Calculated properties

Crystal	Space group	Case	Theory	Remark	Result
scission of SiH3CH3* into CH3* and SiH3* on Si-terminated MoSi2 (112) in its tetragonal form, precovered with 4.0 PF3 per nm²	-	1.24 nm² cell	r2SCAN+rVV10//rev-vdW-DF2	the same calculation in rev-vdW-DF2 missed its lab check on clean surfaces' barriers; the layer has a lower arrangement that the search missed; counts from the reactant's rearranged layer; the top may be too high, as its layer is in a higher form than the reactant's; the search may have missed a lower arrangement of the layer; only an estimate, as no saddle converged	transition-state energy referenced to the vapour-phase reactant 1.82 eV
vacancy-compensated Y-doped ZrO2 in the antipolar Pbca structure, 12.5% Y on cation sites, 3.12% V_O on O sites	-	clamped to the polar phase's (001) plane at 0% biaxial strain, in its own lowest orientation, one quasi-random Zr28Y4O62 cell	r2SCAN+rVV10	not checked against measurements; a more distorted form of the stress-free polar phase is lower	film energy relative to the polar orthorhombic phase (Pca2_1) film -17.7 meV per formula unit
reaction [CH3][N]1[SiH]2[N]([CH3])[C]12[CH3]* → cyclo[C(CH3)(NCH3)N(CH3)SiH]* on Ni/Si-terminated NiSi(010) (axes b < a < c)	-	-	r2SCAN+rVV10//rev-vdW-DF2	the same calculation in rev-vdW-DF2 missed its lab check; it probably has a faster way to split; further bonds break past the saddle	transition-state energy referenced to the vapour-phase reactant -3.35 eV
N_O with added H near the a-SiO2/a-InGaZnO4 interface	-	6.5 Å into the amorphous InGaZnO4 from interface 1	HSE06	one site in one model; includes a wider rearrangement of the stack; an unsure charge correction; the passivant doesn't stay bonded at the defect; not checked against measurements	E_b(H) referenced to H interstitial 6.0 Å inside a-InGaZnO4, bound > 0, E_F = E_V of a-InGaZnO4 0.35 eV
hexagonal SiC	#186	Sn_Si at the C-core 90° Shockley partial in the basal plane, 4H polytype, Burgers vector 1/3⟨1-100⟩, line along ⟨11-20⟩, glide plane (0001), core structure: glide set, with the single-period reconstruction, one defect per 12.3 Å of line	dielectric-dependent r2SCAN hybrid on r2SCAN geometries	the same calculation in r2SCAN missed its lab check in Si; the clean core has a lower form, which was corrected for	segregation energy to the dislocation for charge state 0, sign chosen so that positive means attraction 0.92 eV
P-4m2 InAlP2 doped with 1.4×10²¹ cm⁻³ Zn (12.5% of the In sites)	-	ordered alloy, periodic array of neutral dopants, at the undoped r2SCAN lattice, no spin-orbit coupling	TASK on r2SCAN geometries	the same calculation in HSE06 missed its lab check	hole optical mass 0.680 mₑ; bare free-carrier plasmon energy 1.66 eV
atomic I adsorbed on Si-terminated CoSi2(111) precovered with 1.3 iPr-amd per nm²	-	1.49 nm² cell, iPr-amd: N,N'-diisopropylacetamidinate	r2SCAN+rVV10//rev-vdW-DF2	the same calculation in rev-vdW-DF2 missed its lab check on clean surfaces	ΔE_ads (negative for stable adsorption) -2.72 eV
amorphous SiO2 surface with 4.1 fluorine atoms per square nanometer	-	etch step (*O)2SiF2 + CH3F(g) → (*O)SiF3 + *OCH3 (CH3F breaking the Si-O back bond; once the site has reacted with 1 HF), at the Si that starts bonded to F at 1.56, F at 1.57, O at 1.60 and O at 1.60 Å, whose 1.60 Å bond breaks, 1.45 nm² cell	r2SCAN+rVV10	one patch of a glass that a learned potential made; one site of one small amorphous model; the surface is metastable, as it has a lower form; charges from the smooth valence density	net Bader charge on the Si atom involved in the reaction at the transition state 3.29 e; net Bader charge on the O atom involved in the reaction at the transition state -1.51 e; net Bader charge on the C atom involved in the reaction at the transition state 0.05 e; net Bader charge on the F atom involved in the reaction at the transition state -0.78 e
β-Si3N4(0001) with 6.0 OH and 6.0 NH per nm²	-	etch step (*N)2(*NH)SiF + HF(g) + HF(g) → (*N)2SiF2···*NH2 + HF(g) (HF adding across the Si-N back bond (to *NH), with a second HF as the proton's relay), 1.50 nm² cell	transition-state theory on rev-vdW-DF2//r2SCAN+rVV10	r2SCAN+rVV10 missed its lab check on barriers; a higher saddle may lie on the way; the products lie above the transition state; the surface is metastable, as it has a lower form	log10 of the forward rate constant (s⁻¹) at 25 °C, starting from the adsorbed reactant -1.5
m-ZrO2	-	C_O center, on the O site with 4 Zr neighbours at a mean 2.21 Å, net spin 1 μB at charge +1 and 0 μB at charge 0, in a metastable form at charge +1	HISS	one charge is never the lowest (negative U); such values missed their lab check	E(q = +1, R_eq of q = 0) − E(q = +1, R_eq of q = +1) 1.26 eV; mean number of phonons emitted (Huang–Rhys factor) on relaxing in charge state +1 from the charge 0 geometry 31; ħΩ (charge +1, +1/0 configuration coordinate) 36 meV; E(q = 0, R_eq of q = +1) − E(q = 0, R_eq of q = 0) 1.21 eV; mean number of phonons emitted (Huang–Rhys factor) on relaxing in charge state 0 from the charge +1 geometry 29; ħΩ (charge 0, +1/0 configuration coordinate) 36 meV
the aqueous cleavage of the Si-O bond of Si(OH)3-OB(OH)3⁻ (a cluster model of borosilicate glass) by H3PO4 with H3O⁺	-	3 further explicit waters, etchant at 1 mol/L, its parts already together, associative path	LC-ωPBE-D3(BJ)/SMD//B3LYP-D4	this method missed its lab check	ΔG‡ at 25 °C (maximum rise in G from the reactants or any prior minimum) 58.3 kJ/mol; log10(k_Eyring/s⁻¹) per bond at 25 °C with 1 mol/L pre-associated etchant 2.6
uncovered (111) face of copper	-	surface Cu atom (bonded to 9 Cu, and to C of the adsorbate; level with the adsorbate-free surface's top heavy atom; one of 3 alike) beside the adsorbed product of the step NMe2* → NMe* + CH3* (earlier: NMe2 is adsorbed alone), coverage 1.14 per nm²	PBEsol ΔSCF on r2SCAN+rVV10 geometries	its lab check passed, but had no case like this; the product may have lower forms	Cu 2p3/2 binding energy (referenced to the Fermi level, calibrated to one measured line) 932.66 eV; Cu 2p3/2 binding energy shift relative to the substrate peak -0.15 eV
V_OH defect (one H inside an O vacancy) in a-In-W-Zn-O with In:W:Zn = 3:1:2	-	Fermi level at the conduction band minimum, against ½O2 and ½H2	DD-PBE0	a learned potential made the glass; not checked against measurements; single trapped electrons weren't searched, and may be lower in hybrids	site-to-site standard deviation of the formation energy in charge state +1 0.27 eV
unsupported 6-cation-layer slab model of the rutile (P42/mnm) TiO2 (110) surface	-	2×1 cell, bare, doped with 2 Dy for Ti and 1 O vacancy per 38 Å² cell, dopants in the second cation layer	r2SCAN+rVV10	not checked against measurements	average effective coordination number (ECN) of dysprosium atoms 6.7; average Dy–ligand distance in the first coordination shell 2.298 Å; mean QTAIM charge of Dy 2.12 e; Dy–Dy NN distance 4.04 Å; minimum distance between Dy and the oxygen vacancy 1.05 Å; average change in the vectors between bonded atoms far from any dopant 0.03 Å
cubic Nb	#229	Mn_Nb center	r2SCAN	-	net Bader charge of manganese -0.35 e; μ(Mn) 3.40 μB; relaxation volume ΔV_rel -3.5 Å3; closest Mn-Nb contact 2.86 Å
otherwise adsorbate-free AlN(10-10)	-	reaction Cl* + H* → HCl(g) (recombinative desorption) at two top atoms that face each other across a trough (Al-Cl and N-H), 1.23 nm² cell	r2SCAN+rVV10	this method missed its lab check on barriers; no saddle was found	E_a 3.30 eV
A-type La2O3	-	Ni_La center, net spin 2 μB at charge -1 and 1 μB at charge -2, in a metastable form at charge -1	DD-r2SCAN	it has rearranged away from the named sites; such barriers missed their lab check, and real ones can be far lower	classical activation energy for electron capture at charge -1, from the CC diagram 0.11 eV; Marcus electron-capture barrier, q = -1 0.12 eV
AlSb (F-43m) with Te on 3.12% of the Sb sites (5.4×10²⁰ cm⁻³)	-	periodic array of neutral dopants, at the undoped r2SCAN+rVV10 lattice, no spin-orbit coupling	TASK on r2SCAN geometries	the same calculation in HSE06 missed its lab check	calculated E_g(doped) − E_g(undoped), taken between host-like band edges -0.025 eV
ZnTe	-	F_Te center, charge +1, F relaxed off the site, no free-carrier scattering, 1e20 defects/cm³	PBEsol (partly with r2SCAN force constants) + T-matrix and Boltzmann transport	the same calculation in r2SCAN missed its lab check on dopants that give free carriers; the defect's scattering is probably a little low	κ_L (300 K, defect IFC perturbation only) 6.57 W/m·K
capacitor at V = 0 (film: wurtzite Al0.86B0.14N (0001), both electrodes: TiN (111) with N termination)	-	8 cation planes thick, ordered alloy with zigzag chains of the rarer cation, rock-salt TiN strained to fit the film, single domain, planes counted from the interface that the polarization points away from	r2SCAN+rVV10	not checked against measurements; an electrode reconstructed; an interface reacted	layer-resolved out-of-plane cation–anion polar shift (cation layer 7) 0.56 Å; layer-resolved out-of-plane cation–anion polar shift (cation layer 8) 0.59 Å
rutile SnO2	P42/mnm	Re on Sn's site, net spin 1 μB at charge +2 and 2 μB at charge +1	HSE06 + one-dimensional multiphonon theory	other routes probably dominate; such values missed their lab check badly, and real capture can be far faster	electron-capture cross section of the +2 charge state at 300 K, direct multiphonon process 1.8e-19 cm²; electron-capture cross section of the +2 charge state at 150 K, direct multiphonon process 3.5e-19 cm²; electron-capture cross section of the +2 charge state at 450 K, direct multiphonon process 1.3e-19 cm²; C_n (300 K, direct multiphonon capture, defect charge q = +2 before capture) 4.5e-12 cm³/s; thermal activation energy of σ_n near 300 K, electron capture at q = +2 -0.02 eV
amorphous In3GaZn2O8 capped with amorphous Al2O3	-	Al atom (bonded to 4 O at 1.71 to 1.84 Å; 2.7 Å from the defect's centre; 0.2 Å into the amorphous In3GaZn2O8 from the interface) at an O vacancy (charge +2; 1.2 Å into the amorphous Al2O3 from the interface) in a stack	PBEsol ΔSCF on HSE06 geometries	atoms' shifts narrowly missed their lab check; one small model of the interface; includes a wider rearrangement of the stack; the frozen core made Al's shifts 12% off in test molecules; includes this model's interface dipole	ΔE_B(Al 2p) referenced to the average line position inside the a-Al2O3 layer without the defect -0.13 eV; Al 2p core-level shift in the initial-state approximation, relative to the average for atoms inside the amorphous Al2O3 in the absence of the defect -0.01 eV; screening contribution to the Al 2p binding-energy shift with respect to the average inside the a-Al2O3 without the defect -0.12 eV
tetragonal WSi2	#139	Zr_W center, rich limits set by the pure elements or spontaneous vacancies, ignoring other compounds	PBEsol on r2SCAN geometries	not checked against measurements; may not be converged with the cell's size	solution energy of Zr under W-rich conditions, relative to bulk Zr 0.32 eV; solution energy of Zr under Si-rich conditions, relative to bulk Zr -1.02 eV
hydroxylated monoclinic HfO2 (-111) facet with 2.3 terminal OH and 2.3 μ-OH groups per nm²	-	N atom (in C10H24N3W; bonded to C and W) of the adsorbed product of the step O-H* + W(NtBu)2(NMe2)2 → O-W(NtBu)2(NMe2)* + HNMe2, coverage 0.76 per nm²	HSE06 ΔSCF on r2SCAN+rVV10 geometries	not checked against measurements; the product may have lower forms	core-level N 1s binding-energy shift (relative to N bonded to C and W in gaseous W(NtBu)2(NMe2)2) 0.36 eV
HfZrO4	#7	Y_Hf-Sc_Hf associate, polar orthorhombic phase, Hf and Zr in alternate (001) planes, charge -1, spin 1/2, about C1 symmetry, nucleus: Zr with 7 O at 2.04 to 2.24 Å, 2.14 Å from the atom with the most spin	r2SCAN on HSE06 geometries	this charge is never the stable one	⁹¹Zr quadrupole coupling constant C_Q 17.1 MHz; integrated spin magnetization in the atom's Voronoi volume -0.009 electrons
amorphous In-Ga-Zn oxide (In:Ga:Zn = 3:1:1)	-	In atom (with a share of the trapped electrons; neighbours O at 2.15, 2.17 and 2.26 Å; nearest metal Zn at 2.52 Å; 2.68 Å from the defect) at interstitial H (charge -1; as a hydroxyl; nearest metals In at 2.4 Å, In at 2.7 Å, In at 2.7 Å, In at 3.0 Å and Ga at 3.2 Å)	r2SCAN	not checked against measurements; a learned potential made the glass; the structure isn't a minimum in HSE06; it may ionize in a larger cell; metals trap two of the electrons, and in HSE06 such forms are almost never as stable as charge +1; without the cell's charged background, about 0.2 eV higher per unit of positive charge; with the core hole its sign may differ	In 1s binding energy shift in the initial-state approximation, relative to the In mean in the pristine film 0.38 eV; In 1s binding energy shift in the initial-state approximation, relative to the same atom without the defect 0.06 eV
GaAs	-	V_Ga-B_Ga associate, charge -2, spin 1/2, about Cs symmetry, nucleus: As with 3 Ga at 2.42 to 2.45 Å, 3.78 Å from the atom with the most spin, mean of 2 alike	PBEsol on HSE06 geometries	the isotropic part lacks core polarization; in a test radical the isotropic part was over 25% off the all-electron value	⁷⁵As isotropic hyperfine coupling constant a_iso 113 MHz; ⁷⁵As anisotropic HFCC (A∥ − A_iso)/2 14.9 MHz
non-crystalline Ga-Zn oxide of metal composition Ga:Zn = 2:1	-	Zn atom (with a share of the trapped electrons; neighbours O at 1.91 and 1.96 Å; nearest metal Ga at 2.32 Å; 1.83 Å from the defect) at an O vacancy holding one H (charge -1; as H on metal; the missing O was bonded to 2 Ga and 1 Zn; nearest metals Ga at 1.4 Å, Zn at 1.8 Å, Ga at 2.2 Å, Ga at 3.1 Å and Ga at 3.2 Å)	r2SCAN ΔSCF	not checked against measurements; a learned potential made the glass; metals trap two of the electrons; without the cell's charged background, about 0.2 eV higher per unit of positive charge	core-electron binding energy shift ΔCEBE of Zn 2p from the Zn mean in the defect-free film 0.32 eV
non-crystalline Ga-Zn oxide of metal composition Ga:Zn = 5:1	-	O atom (bonded to 3 Ga; 3.86 Å from the defect) at an O vacancy (charge 0; the missing O was bonded to 3 Ga; nearest metals Ga at 1.4 Å, Ga at 1.6 Å, Ga at 2.0 Å, Ga at 2.8 Å and Zn at 3.1 Å)	r2SCAN	such values missed their lab check; a learned potential made the glass	C_Q (e²qQ/h) of ¹⁷O 5.46 MHz; quadrupolar asymmetry parameter η_Q 0.49
reaction Ti(CH3)Cl3* + Si* → Ti(CH3)Cl2* + SiCl* on Si-terminated C54-TiSi2(111) precovered with 8.8 Si per nm²	-	1.36 nm² cell	optB88-vdW//rev-vdW-DF2	the same calculation in rev-vdW-DF2 missed its lab check on clean surfaces' barriers; the barrier may be too low, as DFT didn't follow the whole path; DFT didn't follow the whole path	E_TS − E_IS, with the reactants adsorbed separately as the initial state 0.37 eV
MgO	-	Re_Mg center, charge +2, spin 3/2, about Oh symmetry, nucleus: Mg with 6 O at 2.05 to 2.15 Å, 3.04 Å from the atom with the most spin, mean of 12 alike	r2SCAN on HSE06 geometries	-	²⁵Mg quadrupolar coupling constant C_Q -2.21 MHz; integrated spin magnetization in the atom's Voronoi volume 0.003 electrons
interstitial H near Si3N4 on polar GaN faces	-	4.9 Å into the GaN from interface 2, the N face, (000-1), of GaN against Si3N4, bonded to 1 N at charge +1, bonded to 3 Ga at charge -1	HSE06	one site in one model; this method missed its lab check	U_eff (q = 0) -2.45 eV